rev-vdW-DF2 predicts that an adatom of H on free-standing monolayer WS2 (2H) under 2% biaxial tension (remark: such values missed their lab check) has a transition level above valence band (0/-1) of 1.55 eV, a transition level below conduction band (0/-1) of -0.10 eV and a transition level relative to the vacuum level (0/-1) of -4.32 eV.
PBE0-D3(BJ)/SMD//B3LYP-D4 gives the aqueous cleavage of the Si-Si bond of SiH(SiH3)2-SiH3 (a cluster model of silicon) by HF with acetic acid (3 further explicit waters, etchant at 1 mol/L, its parts already together, associative path) (remark: this method missed its lab check) a Gibbs energy of the reactant complex relative to the separated reactants (25 °C) of 31.2 kJ/mol, a Gibbs energy of the first transition state relative to the separated reactants (Si-F forms and 3 H transfers, 25 °C) of 101.5 kJ/mol, a Gibbs energy of the intermediate relative to the separated reactants (adduct, 25 °C) of 87.1 kJ/mol, a Gibbs energy of the second transition state relative to the separated reactants (Si-Si breaks and H transfer, 25 °C) of 130.4 kJ/mol and a Gibbs energy of the product complex relative to the separated reactants (25 °C) of -11.6 kJ/mol.
optB88-vdW//rev-vdW-DF2 predicts that Al(CH3)ClF* dissociation to Al(CH3)Cl* + F* on the IrAl(110) surface exposing both Al and Ir (remark: this method puts whole depositions too far uphill) has a reaction energy (each species adsorbed separately) of 0.76 eV.
PBEsol + Boltzmann transport with a constant relaxation time predicts that orthorhombic CaNiIn4 intermetallic in Cmcm (r2SCAN structure, axes a < c < b) (remark: the same calculation in r2SCAN missed its lab check on Hall coefficients for a constant mean free path) has an ordinary weak-field Hall coefficient at 295 K (negative if electron-like) (field along a) of 0.593 ×10⁻¹⁰ m³/C, an ordinary weak-field Hall coefficient at 295 K (negative if electron-like) (field along b) of 0.527 ×10⁻¹⁰ m³/C, an ordinary weak-field Hall coefficient at 295 K (negative if electron-like) (field along c) of 2.86 ×10⁻¹⁰ m³/C and an ordinary weak-field Hall coefficient at 295 K (negative if electron-like) (averaged over directions) of 1.33 ×10⁻¹⁰ m³/C.
harmonic transition-state theory on rev-vdW-DF2 predicts that the reaction cyclo[C(CCHO)CCHCHCH]* + O* → cyclo[C(CCO)CCHCHCH]* + OH* on Rh(211) (remark: this method missed its lab check on barriers) has a log10 of the forward rate constant in s⁻¹ (200 °C, per site at unit coverages) of 0.5, a log10 of the forward rate constant in s⁻¹ (300 °C, per site at unit coverages) of 2.8, a log10 of the forward rate constant in s⁻¹ (400 °C, per site at unit coverages) of 4.3 and a log10 of the backward rate constant in s⁻¹ (300 °C, per site at unit coverages) of 0.2.
r2SCAN + a Boltzmann size-effect model predicts that cubic RhZn intermetallic in Pm-3m (averaged over orientations, single crystal with fully diffuse surfaces) (remark: not checked against measurements; its bulk resistivity comes from a calculation that missed its lab check) has a square-wire resistivity at 295 K (5 nm wide) of 18.7 μΩ cm, a square-wire resistivity at 295 K (10 nm wide) of 11.6 μΩ cm, a square-wire resistivity at 295 K (20 nm wide) of 7.97 μΩ cm and a square-wire resistivity at 295 K (50 nm wide) of 5.78 μΩ cm.
rev-vdW-DF2 gives the NO adsorption complex on clean Mo(110) (coverage 0.89 per nm², intact) a shortest bond from adsorbate N to surface Mo of 1.99 Å.
r2SCAN + Boltzmann transport with a constant mean free path predicts that hexagonal zirconium lead telluride (Zr5Pb3Te) in P63/mcm (r2SCAN structure) (remark: this method missed its lab check; the bands' parts of the mean Hall coefficient nearly cancel, so unequal scattering could change even its sign) has an apparent carrier density from the size of the mean Hall coefficient at 295 K of 1.19 ×10²² cm⁻³ and a Hall mobility at 295 K per nm of mean free path of 1.20 cm²/(V s).
RPBE//r2SCAN+rVV10 gives WF6 adsorbed on bare cobalt(0001) (0.84 nm² cell) (remark: not checked against measurements) a molecular adsorption energy (negative if bound) of 1.49 eV.
r2SCAN+rVV10 gives PCl3 adsorbed on dehydrated surface of amorphous SiO2 bearing strained, exposed Si centers and 1.4 free OH groups per square nanometer (1.45 nm² cell) (remark: not checked against measurements; one patch of a glass that a learned potential made; the slab has a lower form) a molecular adsorption energy (negative if bound) of -0.60 eV.
r2SCAN + Boltzmann transport with a constant relaxation time gives ThSi2-type BaGe2 (r2SCAN structure) (remark: this method missed its lab check on Hall coefficients for a constant mean free path) an ordinary weak-field Hall coefficient at 295 K (negative if electron-like) (field along a) of 7.34 ×10⁻¹⁰ m³/C, an ordinary weak-field Hall coefficient at 295 K (negative if electron-like) (field along c) of 4.39 ×10⁻¹⁰ m³/C and an ordinary weak-field Hall coefficient at 295 K (negative if electron-like) (averaged over directions) of 6.36 ×10⁻¹⁰ m³/C.
PBEsol gives chlorine substituting for silicon in cubic osmium silicide (OsSi) in Pm-3m (remark: not checked against measurements) a formation energy relative to that of Cl's most stable site (extreme Os-rich limit, where a native defect costs no energy) of 0.00 eV, a formation energy relative to that of Cl's most stable site (extreme Si-rich limit, where a native defect costs no energy) of 1.98 eV and a formation energy relative to that of Cl's most stable site (chemical potentials midway between their two extremes) of 0.00 eV.
ωB97X-D3(BJ) predicts that gaseous Sn(OH)2⁺ (doublet, cation of: dihydroxotin) has a Sn-O distance (center to ligand) of 1.914 Å and a O-Sn-O angle of 108 degrees.
scalar-relativistic LDA predicts that an isolated pair of neutral P and Re atoms (lowest electronic state found, relative to the separate atoms) (remark: not checked against measurements; lacks spin-orbit coupling, which matters here) has an interaction energy (0.9 Å apart) of 189.6 eV, an interaction energy (1 Å apart) of 116.6 eV, an interaction energy (1.1 Å apart) of 72.23 eV, an interaction energy (1.2 Å apart) of 45.21 eV, an interaction energy (1.3 Å apart) of 27.22 eV and an interaction energy (1.4 Å apart) of 14.81 eV.
RPBE//r2SCAN+rVV10 gives the etch step *AlF3 + HF(g) → *AlF3-F + H (on 1 O) (HF splitting its H-F bond) on fluorinated α-Al2O3(1-102), with 8.2 terminal F and 8.2 bridging F per nm² (1.22 nm² cell) (remark: not checked against measurements; a surface atom is also pulled from its site; other bonds change too; the product isn't quite the equation's; the surface is metastable, as it has a lower form) a reaction energy (from the separated reactants to the product) of -1.13 eV.
r2SCAN+rVV10 predicts that an MFM capacitor at 0 V (ferroelectric: Pca21 ZrO2 (111), both electrodes: Ni (111)) (6 cation planes thick, fcc Ni strained to fit the film, abrupt single-domain model, polarization counted from cubic fluorite) (remark: this method missed its lab check; includes any change in the interface's bonding) has a change in the electron barrier on polarization switching (pointing away from the electrode minus toward it) of -0.11 eV, a change in the electron barrier on polarization switching (pointing away from the electrode minus toward it, scaled to a thick film) of -0.11 eV and an effective screening length of -0.015 Å.
r²SCAN gives MnP-type NiSi(010) with a thin melt-quenched Ru overlayer (layer of 30 atoms per nm², mean of 2 samples, 114 Å² surface cell) (remark: a learned potential made the layer) a mean Ni-Ru bond length between added atoms and the substrate of 2.73 Å and a mean Si-Ru bond length between added atoms and the substrate of 2.50 Å.
HSE06 on r2SCAN geometries gives an O atom (bonded to 1 In and 3 Zn; 2.96 Å from the defect) at interstitial H (charge -1; as a hydroxyl; nearest metals Ga at 2.5 Å, In at 2.5 Å, In at 2.6 Å, In at 2.7 Å and Zn at 2.8 Å) in amorphous oxide with a metal composition of In:Ga:Zn = 1:1:4 (remark: such values missed their lab check; a learned potential made the glass; it may ionize in a larger cell; metals trap two of the electrons, and in HSE06 such forms are almost never as stable as charge +1; includes a lasting rearrangement of the glass; the sign means little, as η is near 1) a quadrupole coupling C_Q of ¹⁷O of -1.24 MHz.
r2SCAN ΔSCF on r2SCAN+rVV10 geometries predicts that a surface Si atom (bonded to 3 Si, and to Si of the adsorbate; 0.3 Å below the adsorbate-free surface's top heavy atom) beside reacted SiCl4 (split into Cl3Si (on Si) and Cl (on Si)) on pristine p(2×2)-reconstructed Si(100) with buckled dimers (coverage 0.85 per nm²) (remark: its lab check passed, but had no case like this; other products may be lower) has a core-level Si 2p3/2 binding energy (from the vacuum level of the adsorbate-free surface, calibrated to one measured line) of 104.47 eV, a core-level Si 2p3/2 binding-energy shift (relative to the substrate's own line) of 0.23 eV, an initial-state part of the Si 2p3/2 shift (relative to the substrate's own line) of 0.13 eV and a final-state (screening) part of the Si 2p3/2 shift (relative to the substrate's own line) of 0.10 eV.
transition-state theory on r2SCAN+rVV10 predicts that the ligand transfer F* + GeCl4 → Cl* + GeFCl3, which hands Cl to a top Zr atom (originally bonded to 6 F) on β-ZrF4(100) (1.54 nm² cell) (remark: this method missed its lab check on barriers; the products lie above the transition state) has a log10 of the rate of crossing the barrier in s⁻¹ (from the gas at 1 Torr, per free site, 150 °C) of -1.8, a log10 of the rate of crossing the barrier in s⁻¹ (from the gas at 1 Torr, per free site, 250 °C) of -1.4, a log10 of the rate of crossing the barrier in s⁻¹ (from the gas at 1 Torr, per free site, 350 °C) of -1.2, a log10 of the rate constant of crossing the barrier in s⁻¹ (from the adsorbed state, 150 °C) of 3.6, a log10 of the rate constant of crossing the barrier in s⁻¹ (from the adsorbed state, 250 °C) of 5.1 and a log10 of the rate constant of crossing the barrier in s⁻¹ (from the adsorbed state, 350 °C) of 6.2.
rev-vdW-DF2 gives the dissociation of adsorbed CH3C(O)NCH2 into adsorbed CH3C(O)NCH and H on Ru(0001) a C-H distance in the transition state (breaking bond) of 1.56 Å, a magnitude of the transition state's imaginary frequency (rigid slab) of 820 cm-1, a net Bader charge on the adsorbate in the transition state of -0.67 e and a zero-point correction to the forward barrier of -0.15 eV.
CCSD(T)//ωB97X-D3(BJ) gives the N-loss channel forming NH⁻ in DEA to gaseous N2H (parent molecule: diazenyl radical) (remark: not checked against measurements; the neutral has a lower form) a thermochemical threshold energy at 0 K of 5.53 eV.
r2SCAN+rVV10 predicts that a freestanding HfO2 membrane with (100) faces and 6 cation layers, derived from the antipolar orthorhombic Pbca polymorph (indexed on a 10.0 × 5.2 × 5.0 Å cell, with 1 × (O replaced by 2 F) on each face per 26 Å² cell) (remark: not checked against measurements) has a mean bond length of F bound to 1 cation (at the surface) of 1.91 Å, a mean Bader charge of F bound to 1 cation (at the surface) of -0.69 e, a mean bond length of F bound to 2 cations (at the surface) of 2.09 Å, a mean Bader charge of F bound to 2 cations (at the surface) of -0.74 e, a mean bond length of O bound to 2 cations (at the surface) of 1.96 Å and a mean Bader charge of O bound to 2 cations (at the surface) of -1.20 e.
r²SCAN gives a Zn atom (bonded to 4 O; 3.51 Å from the defect) at an O vacancy (charge 0; the missing O was bonded to 1 In and 2 Ga; nearest metals Ga at 1.9 Å, In at 2.2 Å, Ga at 3.0 Å, In at 3.0 Å and Zn at 3.5 Å) in InGaZnO4 (amorphous) (remark: not checked against measurements; a learned potential made the glass; includes a lasting rearrangement of the glass; with the core hole its sign may differ) an initial-state Zn 1s binding-energy shift (relative to its element's mean in the defect-free film) of 0.11 eV and an initial-state Zn 1s binding-energy shift (relative to the same atom without the defect) of 0.21 eV.